Simulation summary

bixbyite In₂O₃, Fe incorporated on the In sublattice, charge +2, spin 3/2, on the In site with 6 O at a mean 2.18 Å, about S6 symmetry, nucleus: In with 6 O at 2.11 to 2.25 Å, 3.84 Å from the atom with the most spin, mean of 6 alike
functional: DD-PBE0 on HSE06 geometries
¹¹⁵In nuclear quadrupole coupling constant: -153 MHz
Voronoi atomic spin population ρ: 0.002 electrons